compound  case  theory  remark  base-10 logarithm of the per-site net rate in s⁻¹ at 150 °C, assuming no competing reactions  base-10 logarithm of the per-site net rate in s⁻¹ at 250 °C, assuming no competing reactions  base-10 logarithm of the per-site net rate in s⁻¹ at 350 °C, assuming no competing reactions
a-Al$_{2}$O$_{3}$ (7.2 OH/nm²)  reaction O-[C3H9Si]* + Mo(NMe2)4 → O-Mo(NMe2)3* + [C3H9Si]NMe2 (Mo(NMe2)4 = tetrakis(dimethylamido)molybdenum) at a full inhibitor layer of (dimethylamino)trimethylsilane (bound by SiMe3(NMe2) + H* → SiC3H9* + C2H7N; 2.7 per nm²), 1.11 nm² cell, gas at 10 Pa  transition-state theory on optB88-vdW//r2SCAN+rVV10  not checked against measurements; one patch of a glass that a learned potential made; the slab has a lower form; with estimated vibrations  -23.1  -19.7  -17.4